When an O vacancy next to 2 N incorporated in place of 2 O near the interface of an amorphous SiO2 film on amorphous InGaZnO4 in model 2 (6.6 Å into the amorphous InGaZnO4 from interface 1) is calculated with HISS (remark: one site in one model; a metastable level in HSE06; the same calculation in HSE06 missed its lab check), the transition level above valence band of amorphous InGaZnO4 (+1/0) is 1.79 eV.